Within DFT-r2SCAN, NaAuHfO$_{3}$ (P2$_{1}$/m, #11) is found to have a calculated density of 8.52 g/cc, a formation energy with respect to competing phases of 82 meV atom⁻¹ and a cohesive energy (E$_{coh}$) of 5.57 eV per atom.
Ni$_{3}$ScF$_{15}$ (P6$_{3}$/mcm, #193) was studied in DFT-r2SCAN, where its calculated density equals 2.38 g/cc, its formation energy with respect to competing phases equals 83 meV atom⁻¹ and its cohesive energy (E$_{coh}$) equals 3.67 eV per atom.
Within DFT-r2SCAN, Mo13Si2 (Pnnm) (no spin) is found to have a calculated density of 9.46 g/cc, a cohesive energy (E$_{coh}$) of 5.54 eV per atom and a DOS at the Fermi level of 0.75 per eV per atom.
Zr$_{3}$Fe$_{3}$Ga$_{2}$Si (P$\bar{6}$2m, #189) was studied in DFT-r2SCAN, where its calculated density equals 7.01 g/cc, its formation energy with respect to competing phases equals 78 meV atom⁻¹, its cohesive energy (E$_{coh}$) equals 5.08 eV per atom and its DOS at the Fermi level equals 0.64 per eV per atom.
iron monosilicide (P2$_{1}$/c, #14) was studied in DFT-r2SCAN, where its calculated density equals 6.36 g/cc, its formation energy with respect to competing phases equals 45 meV atom⁻¹, its cohesive energy (E$_{coh}$) equals 4.90 eV per atom and its DOS at the Fermi level equals 0.41 per eV per atom. In the lab, FeSi (P213) shows a density of 6.1 g/cm³ (300 K).
YBiS$_{3}$ (C2/m, #12) (treated as non-magnetic) was studied in r²SCAN+rVV10, where its calculated density equals 5.04 g/cc and its cohesive energy (E$_{coh}$) equals 4.44 eV per atom.
Within r²SCAN+U, MnAlB$_{3}$O$_{7}$ (Cmme, #67) is found to have a calculated density of 3.79 g/cc and a formation energy with respect to competing phases of 62 meV atom⁻¹.
cadmium chromium sulfide thiospinel was studied in DFT-r2SCAN, where its calculated density equals 4.21 g/cc, its formation energy with respect to competing phases equals -38 meV atom⁻¹ and its cohesive energy (E$_{coh}$) equals 3.85 eV per atom. Experimentally, it has a density of 4.26 g/cm³ (spinel, X-ray).
Within r²SCAN+rVV10, BiMo$_{2}$O$_{7}$ (Cmcm, #63) is found to have a calculated density of 6.49 g/cc, a formation energy with respect to competing phases of 28 meV atom⁻¹, a cohesive energy (E$_{coh}$) of 5.40 eV per atom and a DOS at the Fermi level of 0.15 per eV per atom.
Within DFT-r2SCAN, W6Ge (P4/mmm) is found to have a calculated density of 17.76 g/cc, a formation energy with respect to competing phases of 43 meV atom⁻¹, a cohesive energy (E$_{coh}$) of 7.34 eV per atom and a DOS at the Fermi level of 0.35 per eV per atom.
HfSnWSe$_{6}$ (P1, #1) was studied in r²SCAN+rVV10, where its calculated density equals 7.10 g/cc, its formation energy with respect to competing phases equals 34 meV atom⁻¹, its cohesive energy (E$_{coh}$) equals 4.70 eV per atom and its DOS at the Fermi level equals 0.06 per eV per atom.
Within r²SCAN+rVV10, ScTi$_{2}$Se$_{6}$ (C2/m, #12) is found to have a calculated density of 5.00 g/cc, a cohesive energy (E$_{coh}$) of 4.72 eV per atom and a DOS at the Fermi level of 0.267 per eV per atom.
ZnIn2SnSb4 (I-42m) was studied in r²SCAN+rVV10, where its calculated density equals 5.69 g/cc, its formation energy with respect to competing phases equals 5 meV atom⁻¹ and its cohesive energy (E$_{coh}$) equals 2.84 eV per atom.
NiIrCl$_{5}$ (Fddd, #70) was studied in r²SCAN+U+rVV10, where its calculated density equals 4.75 g/cc and its formation energy with respect to competing phases equals 24 meV atom⁻¹.
LiMn$_{2}$Si (Fm$\bar{3}$m, #225) was studied in DFT-r2SCAN, where its calculated density equals 4.72 g/cc, its formation energy with respect to competing phases equals 74 meV atom⁻¹, its cohesive energy (E$_{coh}$) equals 3.40 eV per atom and its DOS at the Fermi level equals 0.30 per eV per atom.
La$_{2}$PdAg$_{2}$Bi$_{4}$ (P2$_{1}$/m, #11) was studied in r²SCAN+rVV10, where its calculated density equals 9.97 g/cc, its formation energy with respect to competing phases equals 52 meV atom⁻¹, its cohesive energy (E$_{coh}$) equals 3.90 eV per atom and its DOS at the Fermi level equals 0.16 per eV per atom.